Computed values

With r²SCAN, we obtain for CoHf2Si2 (space group C2/m, No. 12) a normalized volume derivative of the magnetic moment, (V/M)(dM/dV) of 2.68 and a modulus of hydrostatic compression of 173 GPa.